First-principles data

Q: What does transition-state theory on optB88-vdW//r²SCAN+rVV10 give for the reaction HfCp(NMe2)3 → C11H22HfN3* + H* (by C-H scission; HfCp(NMe2)3 = (cyclopentadienyl)tris(dimethylamido)hafnium) at a full inhibitor layer of pyridine (bound by pyridine → C5H4N* + ½ H2; 4.7 per nm²), less one molecule per cell, on bare W(110) slab (1.48 nm² surface unit cell, gas-phase pressure of 10 Pa) (remark: not checked against measurements; the inhibitors move aside, over an unknown barrier; with estimated vibrations)?
A: The Arrhenius activation energy of the reaction from the adsorbed state (250 °C) is 1.15 eV, the log10 of the rate constant of the reaction from the adsorbed state in s⁻¹ (250 °C) is -2.9 and the log10 of the reaction probability per collision (250 °C) is -12.2.

Task: estimate the a collision-limit estimate on PBE0-D3(BJ) result for the gas-phase reaction ReCp(C2Me2)(CO)2 → ReCp(C2Me2)(CO) + CO (C2Me2: 2-butyne) (remark: not checked against measurements).
Answer: log10 of an upper bound on the high-pressure rate constant in s⁻¹ (200 °C) 0.8, log10 of an upper bound on the high-pressure rate constant in s⁻¹ (300 °C) 3.9 and log10 of an upper bound on the high-pressure rate constant in s⁻¹ (400 °C) 6.1

Q: What does rev-vdW-DF2 give for an ordered monolayer of the phosphonic acid C4H11O3P (R-PO(OH)2 → RPO3* + H2, R = butyl) on bare TiN(100) surface (Γ = 4.48 molecules nm⁻², 2/cell) (remark: this kind of calculation missed its lab check; such changes were mostly too negative)?
A: The change in work function on coating is 1.78 eV.

Q: What does harmonic transition-state theory on rev-vdW-DF2 give for the reaction Ir(CH2CHCH2)(CO)2* → Ir(CH2CHCH2)(CO)* + CO* on Ir(111) (remark: this method missed its lab check on barriers)?
A: The log10 of the forward rate constant in s⁻¹ (200 °C) is 10.2, the log10 of the forward rate constant in s⁻¹ (300 °C) is 10.7, the log10 of the forward rate constant in s⁻¹ (400 °C) is 11.1 and the log10 of the backward rate constant in s⁻¹ (300 °C, per site at unit coverages) is 7.5.

Q: What does DD-r²SCAN give for Ir replacing Ga (Ir<sub>Ga</sub>) in InGaZnO<sub>4</sub> (P2/m) (no cation disorder, net spin moment per supercell 0 μB in charge state +2 and 1 μB in charge state +1) (remark: a lower electronic state was found; such values missed their lab check)?
A: The vertical emission energy if radiative (electron capture at charge +2) is 0.97 eV, the vertical photoionization energy (electron release from charge +1) is 3.56 eV, the vertical emission energy if radiative (hole capture at charge +1) is 0.52 eV and the vertical photoionization energy (hole release from charge +2) is 3.11 eV.

Q: What does HISS give for Mn replacing Si (Mn<sub>Si</sub>) in zincblende SiGe (F-43m) (alloy with ordered site occupancy, spin-only moment 3 μ_B at charge state 0, 4 μ_B at charge state -1) (remark: may be a broken-symmetry spin state; such values missed their lab check)?
A: The vertical emission energy if radiative (electron capture at charge 0) is 0.76 eV, the vertical photoionization energy (electron release from charge -1) is 0.98 eV, the vertical emission energy if radiative (hole capture at charge -1) is 0.37 eV and the vertical photoionization energy (hole release from charge 0) is 0.59 eV.

Q: What does PW6B95-D3(BJ)//ωB97X-D3(BJ) give for the gas-phase reaction CoCp(CO) + B(OH)(OSiH3)2 → CoH(OB(OSiH3)2)Cp(CO) (second reactant: a molecular model of boron's hydroxyl; surface modeled: silica) (remark: not checked against measurements)?
A: The activation enthalpy at 298 K (from separated reactants, triplet path) is 126.2 kJ/mol.

Task: estimate the HSE06 on r²SCAN geometries result for an O atom (bonded to 4 In; 3.04 Å from the defect) at an O vacancy holding one H (charge +1; as H on metal; the missing O was bonded to 3 In; nearest metals In at 2.1 Å, In at 2.3 Å, In at 2.5 Å, In at 3.1 Å and In at 3.2 Å) in amorphous In-Zn oxide (In:Zn = 5:1) (remark: such values missed their lab check; a learned potential made the glass).
Answer: quadrupole coupling C_Q of ¹⁷O -2.24 MHz

Task: estimate the r²SCAN + transition-state theory with a kT/h prefactor result for a Si dangling bond (backed by three N) near the interface of Si3N4 on the polar faces of GaN (1.0 Å into the amorphous Si3N4 from interface 2, the N face, (000-1), of GaN against Si3N4, total charge 0, reaction: Si• + HF → Si-F + H) (remark: one path at one site in one model; the released atom ends up bonded, not free; not checked against measurements).
Answer: log10 of the zero-point-corrected forward rate per second (at 125 °C) 9.6 and log10 of the zero-point-corrected forward rate per second (at 400 °C) 11.2

Q: What does rev-vdW-DF2 give for dissociation of adsorbed (CH<sub>3</sub>)<sub>3</sub>CNH into (CH<sub>3</sub>)<sub>3</sub>CN* and H* on Si-terminated t-MoSi<sub>2</sub>(112) (tetragonal)?
A: The N-H distance in the transition state (breaking bond) is 1.59 Å, the magnitude of the transition state's imaginary frequency (rigid slab) is 1090 cm-1, the net Bader charge on the adsorbate in the transition state is -1.23 e and the zero-point correction to the forward barrier is -0.19 eV.

Task: estimate the GGA-PBEsol result for the Σ37 (610)[001] symmetric tilt grain boundary in CsCl-type RuAl (remark: not checked against measurements).
Answer: work of separation 4.36 J/m²

Q: What does r²SCAN give for a free-standing 0.9 nm thick (010) film of PtSi (Pnma) (5 atomic layers, 300 K, current along [100]) (remark: not checked against measurements)?
A: The ballistic conductance per width is 4.50 G₀/nm, the ballistic conductance per cross-sectional area is 0.386 ×10¹⁵ S/m², the ratio to the bulk's ballistic conductance per area is 0.846 and the ratio to the bulk's conductivity (at the same constant relaxation time) is 0.549.

Q: What does r²SCAN+SOC + Boltzmann transport with a constant relaxation time give for Y3Pd4 (R-3) (r2SCAN structure) (remark: the same calculation in r2SCAN missed its lab check on Hall coefficients for a constant mean free path; the mean Hall coefficient's sign depends on the scattering that is assumed)?
A: The ordinary weak-field Hall coefficient at 295 K (negative if electron-like) (field along a) is -1.65 ×10⁻¹⁰ m³/C, the ordinary weak-field Hall coefficient at 295 K (negative if electron-like) (field along c) is 0.174 ×10⁻¹⁰ m³/C and the ordinary weak-field Hall coefficient at 295 K (negative if electron-like) (averaged over directions) is -1.04 ×10⁻¹⁰ m³/C.

Q: What does B2GP-PLYP-D3(BJ)//ωB97X-D3(BJ) give for gaseous CoCl2(OMe2)⁺ (quintet, cation of: dichloro(dimethyl ether)cobalt) (remark: the triplet is spin-contaminated, so the true gap may differ much)?
A: The electronic energy of the triplet relative to the quintet is 0.61 eV.

Task: estimate the ωB97M-V//ωB97X-D3(BJ) result for the process NbH<sub>2</sub>(g) + e⁻ → NbH(g) + H⁺(g) + 2e⁻ (remark: not checked against measurements).
Answer: thermochemical threshold energy at 0 K 16.20 eV

Task: estimate the ωB97M-V//ωB97X-D3(BJ) result for the gas-phase reaction TaCl<sub>4</sub>(NSi<sub>2</sub>H<sub>6</sub>)⁻ → TaCl<sub>4</sub>⁻ + NSi<sub>2</sub>H<sub>6</sub> (remark: not checked against measurements; a ground state's spin is unsure).
Answer: dissociation energy at 0 K 4.36 eV

Q: What does RPBE//rev-vdW-DF2 give for the reaction Ru(dmbd)* + O* → Ru(CH3C(CH2)C(CH2)CH2)* + OH* on Ru(10-15) (dmbd: 2,3-dimethylbutadiene) (remark: this method puts whole depositions too far uphill)?
A: The reaction energy (each species adsorbed separately) is -0.17 eV.

Q: What does r²SCAN molecular dynamics give for the recoil ejection of SiCl from the surface of Si(111) with a monolayer of Cl in on-top sites (one per top-layer Si) (kick 25° from the outward normal at a random open azimuth to the group SiCl as a whole, which has 3 Si-Si bonds to the surface and whose Si lies 2.06 Å below the highest atom, 1.15 nm² cell at 0 K, one trajectory after a recoil of 9.819 eV)?
A: The rise of the SiCl (at 11.27 fs) is 0.55 Å, the rise of the SiCl (at 21.69 fs) is 1.00 Å, the rise of the SiCl (at 37.35 fs) is 1.57 Å, the rise of the SiCl (at 54.16 fs) is 2.07 Å, the rise of the SiCl (at 71.31 fs) is 2.53 Å and the rise of the SiCl (at 92.53 fs) is 3.06 Å.

Q: What does HSE give for monoclinic P21/c HfO<sub>2</sub> with 6.25% cation-site Cd doping and 3.12% of O sites vacant for charge compensation (zero pressure, one Hf<sub>30</sub>Cd<sub>2</sub>O<sub>62</sub> SQS) (remark: not checked against measurements)?
A: The mean optical permittivity is 4.20.

Q: What does HSE give for O on a lattice site (O<sub>C</sub>) in diamond (C)?
A: The distance from the O atom to its nearest neighbour, C (charge -1) is 1.38 Å, the displacement of the O atom from the lattice site (charge -1) is 0.42 Å, the distance from the O atom to its nearest neighbour, C (charge -2) is 1.35 Å and the displacement of the O atom from the lattice site (charge -2) is 0.46 Å.

Q: What does HSE06 ΔSCF on r²SCAN geometries give for Zr on Si's site next to interstitial H in alpha-quartz SiO2 (P3221) (charge -1, atom: Si with 4 O at 1.63 to 1.67 Å and 1 H at 1.74 Å, 1.7 Å from the defect) (remark: such values missed their lab check; the frozen core may make Si's shifts 10 to 20% too large)?
A: The core-level Si 2p binding-energy shift (relative to the perfect crystal) is -1.88 eV.

Q: What does PBE0-D3(BJ)//ωB97X-D3(BJ) give for the gas-phase dissociative electron attachment e⁻ + SnMe2I → SnMe2⁻ + I (remark: not checked against measurements)?
A: The thermochemical threshold energy at 0 K is 1.19 eV.

Q: What does ωB97M-V/C-PCM//B3LYP-D4 with no outer waters and a literature proton hydration energy give for the aqueous half-reaction [Ce(OH)3(H2O)4]⁺ + e⁻ ⇌ [Ce(OH)3(H2O)3] + H2O (remark: the same calculation in ωB97M-V/SMD missed its lab check)?
A: The standard reduction potential vs SHE is 0.65 V.

Q: What does r²SCAN+rVV10 give for the reaction Si-N + H2 → Si-H + H-N of one molecule with one Si-N bond in a-SiBCN containing 8 at.% H (Si<sub>28</sub>B<sub>24</sub>N<sub>54</sub>C<sub>8</sub>H<sub>10</sub> cell) (at one representative 1.77 Å Si–N bond, attacked Si coordinated by 4 N, leaving N by 1 B and 2 Si at 110° and 130° to that bond) (remark: the glass is a bond-switching model; this glass's gap and easiest reactions may be those of defects; the highest of 2 saddles; the attacked bond doesn't fully break)?
A: The zero-point correction to the transition-state energy (relative to the free gas and the empty glass) is 0.27 eV.